Simulation summary

r2SCAN+rVV10 predicts that 1L α-In$_{2}$Se$_{3}$ (tetrahedral indium down) on a lead(111) electrode has an unrelaxed work of separation W$_{sep}$ of 0.334 J m⁻², a monolayer–substrate separation of 3.38 Å, a contact work function of 3.81 eV and a change in E$_{vac}$ after adding the 2D layer of 1.61 eV.